Simulation summary

Within WC, Zn incorporated on the Al sublattice in Al2CuNi in #225 (1 in 16) (remark: doubtful: it includes the strain energy of another functional's geometry) is found to have a substitution energy E_sub of 0.25 eV. Within HSE06 hybrid DFT, Li substituting for Pd (site 2 of 2) in WPd3 in I4/mmm (16.7% Li) is found to have an electronic DOS in a window of about ±0.4 eV centered on the Fermi energy of 0.493 states/eV per atom. The neutral Mg vacancy in Au2MgO4 in #15 (28-atom cell, from the pure elements) was studied in PET-OMat-S (machine-learned potential), where its E_form equals 7.38 eV. Within r2SCAN meta-GGA, a neutral interstitial Au atom in As2W in #12 (36-atom cell) is found to have an electronic DOS in a window of about ±0.4 eV centered on the Fermi energy of 0.350 states/eV per atom. Within HSE06 hybrid DFT, Ge incorporated on the Ga sublattice in a sheet of AlGaSe3 (1 in 6) is found to have a computed maximum gap around the Fermi energy of 0.965 eV, a computed occupied-unoccupied gap of 0.888 eV, a cell spin magnetic moment of 1 μ_B and a highest spin moment of any atom of 0.216 μ_B. Within HSE06 hybrid DFT, the neutral Se vacancy (site 5 of 6) in ReS2Se6W3 in #6 (24-atom cell, from the pure elements) (remark: doubtful: it includes the strain energy of another functional's geometry) is found to have an E_form of 1.83 eV. Within r²SCAN+rVV10, Ga incorporated on the Mn sublattice in K6MnTe4 in #186 (1 in 4) (remark: doubtful: the moment doesn't fit the electron count, so bands are partly filled on this k-mesh) is found to have a cell spin magnetic moment of 15.5 μ_B and a highest spin moment of any atom of 4.508 μ_B. Hf substituting for Ti (site 1 of 3) in Ti5Pt5Ge2Si3 in Imm2 (10% Hf) was studied in DFT (PBEsol), where its computed maximum gap around the Fermi energy equals 0.932 eV and its computed occupied-unoccupied gap equals 0.932 eV. A (0001)-oriented film of Ir2Mg6Rh (about 8 Å thick (on the ordered crystal's own axes), with Hg for the outermost Mg) was studied in HSE06 hybrid DFT, where its computed band-gap energy equals 0.00 eV. CdHg2ZnS4 in P3m1 was studied in r²SCAN+rVV10, where its m_h* (harmonic average over directions) equals 0.210 m_0. Within HSE06 hybrid DFT, the (110) surface of SrLa2Ag in P4mm (10.6 Å film) (remark: doubtful: it includes the strain energy of another functional's geometry) is found to have a surface energy γ of 0.57 J/m². I6VZr in #162 was studied in optB86b-vdW (remark: not the ground state), where its highest spin moment of any atom equals 2.430 μ_B. Within r²SCAN+D3(BJ), the neutral As vacancy in AsSb3Te3 in #12 (42-atom cell, from the pure elements) is found to have an E_form of 1.68 eV. Within PBEsol+DMFT, double perovskite MnNiO6Sm2 is found to have a largest lasting magnetic moment of any d shell in the paramagnetic regime of 2.947 μ_B and a maximum short-time (τ = 0) d-shell moment of 3.134 μ_B. P substituting for O (next to 1 Hf, 2 La and 1 Sr) in SrLa2HfO6 in R3 (1 in 18) was studied in HSE06 hybrid DFT, where its ⟨d_NN⟩ (dopant site, 4-fold coordination) equals 3.034 angstrom and its atomic volume change ΔΩ/Ω_0 equals 7.429 %. Within rVV10, a neutral interstitial Cu atom in Mo3NbSSe7 in #156 (36-atom cell) is found to have an electronic DOS in a window of about ±0.4 eV centered on the Fermi energy of 0.317 states/eV per atom.